As measured, Cs (Im-3m) has a bulk modulus of 2.03 GPa (bcc). At the DFT (LDA) level, Cs (Im-3m) shows a bulk modulus of 2 GPa.
According to DFT-PBE, CSTiZn (R3m) has a bulk modulus of 62 GPa.
At the PET-OMat-S (machine-learned potential) level, half-Heusler BiLuPt shows a bulk modulus of 95 GPa.
At the PET-OMAD-S (machine-learned potential) level, ordered InP₀.₆As₀.₄ (Cm) shows a bulk modulus of 60 GPa.
At the DFT-PBEsol level, MgSnN2 (P3m1) shows a bulk modulus of 123 GPa.
In experiments on Fe (Fm-3m), the bulk modulus is 127 GPa (fcc, zero-pressure term of linear pressure fit, synchrotron X-ray diffraction). According to PET-OMat-S (machine-learned potential), γ-Fe (remark: not the ground state) has a bulk modulus of 106 GPa.
At the MACE-MPA-0 (machine-learned potential) level, Cd₆SSe₄Te (P3m1) shows a bulk modulus of 39 GPa.
According to DFT (r2SCAN), SrPbO₃ (strontium lead oxide) (Pm-3m) has a bulk modulus of 128 GPa.